rock-salt magnesium oxide, Cr substituting for Mg (CrMg), charge +2, spin 1, about C2h symmetry, nucleus: O with 6 Mg at 2.09 to 2.12 Å, 3.62 Å from the atom with the most spin, mean of 4 alike by r2SCAN on HSE06 geometries (remark: in a test radical the isotropic part was over 25% off the all-electron value) → isotropic ¹⁷O hyperfine coupling a -0.11 MHz, axial ¹⁷O hyperfine coupling b (A∥ = a + 2b) -0.17 MHz
HfO₂ (hafnium oxide) (space group Pca2₁, orthorhombic), Mg-vacancy pair (MgHf–VO), charge -1, spin 1/2, on the O site with 3 Hf at a mean 2.10 Å, about C1 symmetry, nucleus: O with 2 Hf at 2.00 to 2.08 Å and 1 Mg at 2.12 Å, 3.18 Å from the atom with the most spin by HSE06 (remark: the electron may be partly the host's own) → isotropic ¹⁷O hyperfine coupling a -23.1 MHz, axial ¹⁷O hyperfine coupling b (A∥ = a + 2b) -3.07 MHz, net spin on the atom (in its Voronoi cell) 0.041 electrons, net s spin on the atom (in its PAW sphere) 0.003 electrons, net p spin on the atom (in its PAW sphere) 0.014 electrons
zircon-type hafnium silicate, Si-H pair (Si_Hf–Hᵢ), charge 0, spin 1/2, about C1 symmetry, nucleus: O with 1 H at 0.98 Å, 1 Si at 1.64 Å and 1 Hf at 2.28 Å, 2.87 Å from the atom with the most spin by PBEsol on HSE06 geometries (remark: this charge is never the stable one) → isotropic ¹⁷O hyperfine coupling a -38.2 MHz, axial ¹⁷O hyperfine coupling b (A∥ = a + 2b) -4.65 MHz, quadrupole coupling eQVzz/h of ¹⁷O -5.89 MHz, net spin on the atom (in its Voronoi cell) 0.026 electrons
bixbyite In2O3 (space group Ia-3), N on O's site next to Sn on In's site, charge +1, spin 1/2, on the In site with 6 O at a mean 2.18 Å, about C1 symmetry, nucleus: O with 4 In at 2.10 to 2.24 Å, 2.92 Å from the atom with the most spin by r2SCAN on HSE06 geometries (remark: in a test radical the isotropic part was over 25% off the all-electron value) → isotropic ¹⁷O hyperfine coupling a -6.36 MHz, axial ¹⁷O hyperfine coupling b (A∥ = a + 2b) -7.19 MHz
alpha-alumina (space group R3̄c, rhombohedral), Rh substituting for Al (RhAl), charge +1, spin 1/2, about C1 symmetry, nucleus: O with 3 Al at 1.89 to 2.05 Å and 1 Rh at 1.97 Å, 1.97 Å from the atom with the most spin by DD-PBE0 on HSE06 geometries → isotropic ¹⁷O hyperfine coupling a -2.67 MHz, axial ¹⁷O hyperfine coupling b (A∥ = a + 2b) -6.01 MHz, quadrupole coupling eQVzz/h of ¹⁷O -4.32 MHz, net spin on the atom (in its Voronoi cell) 0.025 electrons
monoclinic ZrO2 (space group P21/c), Nb on Zr's site next to Y on Zr's site, charge -1, spin 1/2, about C1 symmetry, nucleus: O with 3 Zr at 2.16 to 2.27 Å and 1 Nb at 2.17 Å, 2.17 Å from the atom with the most spin by HSE06 → isotropic ¹⁷O hyperfine coupling a 1.58 MHz, axial ¹⁷O hyperfine coupling b (A∥ = a + 2b) -3.01 MHz, quadrupole coupling eQVzz/h of ¹⁷O -1.01 MHz, field-gradient asymmetry η 0.70, net spin on the atom (in its Voronoi cell) 0.026 electrons, net p spin on the atom (in its PAW sphere) 0.005 electrons
HfZrO₄ (HZO) (space group Pc, monoclinic), Ga-Ti pair (GaHf–TiHf), polar orthorhombic phase, Hf and Zr in alternate (001) planes, charge 0, spin 1/2, about C1 symmetry, nucleus: O with 2 Hf at 2.06 to 2.13 Å and 1 Zr at 2.17 Å, 4.77 Å from the atom with the most spin by PBEsol on HSE06 geometries (remark: a lower, rearranged state exists) → isotropic ¹⁷O hyperfine coupling a -4.74 MHz, axial ¹⁷O hyperfine coupling b (A∥ = a + 2b) -8.36 MHz, quadrupole coupling eQVzz/h of ¹⁷O 0.68 MHz, net spin on the atom (in its Voronoi cell) 0.052 electrons
wurtzite zinc oxide (space group P6₃mc, hexagonal), Cu-Na pair (CuZn–NaZn), charge 0, spin 1, about Cs symmetry, nucleus: O with 1 Cu at 1.84 Å, 2 Zn at 1.97 Å and 1 Na at 2.25 Å, 1.84 Å from the atom with the most spin by PBEsol on HSE06 geometries → isotropic ¹⁷O hyperfine coupling a -12.5 MHz, axial ¹⁷O hyperfine coupling b (A∥ = a + 2b) -14.7 MHz, net spin on the atom (in its Voronoi cell) 0.254 electrons
cubic Y2O3 (space group Ia-3), Ge on Y's site next to a vacancy of O, charge 0, spin 1/2, on the Y site with 6 O at a mean 2.28 Å, about C1 symmetry, nucleus: O with 1 Ge at 1.92 Å and 3 Y at 2.32 to 2.43 Å, 1.92 Å from the atom with the most spin by r2SCAN on HSE06 geometries (remark: this charge is never the stable one; in a test radical the isotropic part was over 25% off the all-electron value) → isotropic ¹⁷O hyperfine coupling a -14.7 MHz, axial ¹⁷O hyperfine coupling b (A∥ = a + 2b) -7.89 MHz
alpha-quartz silica, Ga-Cu pair (Ga_Si–Cuᵢ), charge +1, spin 1/2, about C1 symmetry, nucleus: O with 2 Si at 1.63 to 1.64 Å, 2.67 Å from the atom with the most spin by PBEsol on HSE06 geometries → isotropic ¹⁷O hyperfine coupling a -12.1 MHz, axial ¹⁷O hyperfine coupling b (A∥ = a + 2b) -3.69 MHz, quadrupole coupling eQVzz/h of ¹⁷O -4.68 MHz, net spin on the atom (in its Voronoi cell) 0.021 electrons
tetragonal rutile tin dioxide, W substituting for Sn (WSn), charge +1, spin 1/2, about D2h symmetry, nucleus: O with 3 Sn at 2.06 Å, 3.61 Å from the atom with the most spin, mean of 4 alike by PBEsol on HSE06 geometries (remark: sensitive to the k-mesh) → isotropic ¹⁷O hyperfine coupling a -0.68 MHz, axial ¹⁷O hyperfine coupling b (A∥ = a + 2b) 0.23 MHz, quadrupole coupling eQVzz/h of ¹⁷O 6.62 MHz, net spin on the atom (in its Voronoi cell) 0.002 electrons
sinoite (disilicon dinitride oxide), C-P pair (CN–PSi), charge -1, spin 1/2, about C1 symmetry, nucleus: O with 2 Si at 1.60 to 1.62 Å, 3.87 Å from the atom with the most spin by DD-PBE0 on HSE06 geometries (remark: this charge is never the stable one) → isotropic ¹⁷O hyperfine coupling a -6.36 MHz, axial ¹⁷O hyperfine coupling b (A∥ = a + 2b) -0.58 MHz, quadrupole coupling eQVzz/h of ¹⁷O -5.25 MHz, net spin on the atom (in its Voronoi cell) 0.006 electrons